{"compound": "w-AlN", "system": "Zr_{Al}-O_{N} complex, charge +1, spin 1/2, about Cs symmetry, nucleus: Al with 4 N at 1.86 to 1.90 Å, 3.19 Å from the atom with the most spin, mean of 2 alike", "method": "r2SCAN on HSE06 geometries", "²⁷Al C_Q [MHz]": -2.68, "Voronoi atomic spin population ρ [electrons]": 0.006}
{"compound": "theta-Al2O3", "system": "point defect Hf_{Al}, charge 0, spin 1/2, on the Al site with 6 O at a mean 1.93 Å, about Cs symmetry, nucleus: Al with 4 O at 1.76 to 1.79 Å, 3.0 Å from the atom with the most spin, mean of 2 alike", "method": "HSE06", "remark": "the sign means little, as η is near 1", "²⁷Al C_Q [MHz]": -5.03, "quadrupole asymmetry parameter": 0.93}